DFT results

CaMnTi8(PO4)12 (No. 148); r²SCAN+U; E_f -2.9 eV atom⁻¹
TaNiRuPt (No. 47); r²SCAN; modulus of the Ni atomic spin moment with SO coupling 0.49 μ_B; modulus of the Ru atomic spin moment with SO coupling 0.27 μ_B; spin contribution to the total magnetic moment with SOC 0.70 μB per formula unit